Crystal, Symmetry, Method, Result
cubic K2CrF6, Fm-3m, r²SCAN+U, crystal density 3.00 g/cm³; ΔE vs. competing phases 16 meV/atom
CsRbCaBr₂Cl₂, #63, DFT-r2SCAN, crystal density 3.17 g/cm³; ΔE vs. competing phases 4 meV/atom; crystal binding energy relative to isolated atoms 3.61 eV atom⁻¹